DFT (PBEsol) run on OH-terminated α-cristobalite SiO₂(101) with 4.9 single Si-OH groups per nm², band of the antisymmetric deformation of CH3 bonded to Si (6 modes per cell) at the reacting site after the step O-H* + SiMe3(NMe2) → O-SiMe3* + HNMe2, cell area 1.6 nm² (remark: not checked against measurements; the product may have lower forms; rough, from few k-points) finished: infrared intensity (per cell, summed over both in-plane directions) = 9.0 km/mol